DFT results

r2SCAN with spin–orbit coupling predicts that monoclinic Ta<sub>2</sub>PtSe<sub>7</sub> (C2/m) (remark: The undoped crystal's own electrons and holes change the coefficient by 10 μV/K or more up to 10²⁰ per cm³ at 300 K, up to 10²¹ at 600 K and up to 10²¹ at 900 K, and the second set's often at heavier doping and lower temperature too. Those values, of which some even have their sign reversed, hang on the overlap, and on giving electrons and holes the same relaxation time. r2SCAN can close a real gap) has a undoped Seebeck coefficient (third, 300 K) of 4 μV/K and a undoped Seebeck coefficient (third, 600 K) of 14 μV/K.
r2SCAN with spin–orbit coupling gives electrons in MgP4O11 (P21/c) a highest power factor over relaxation time (300 K) of 3.2 ×10¹⁰ W/(m K² s), a highest power factor over relaxation time (600 K) of 8.5 ×10¹⁰ W/(m K² s) and a highest power factor over relaxation time (900 K) of 14 ×10¹⁰ W/(m K² s).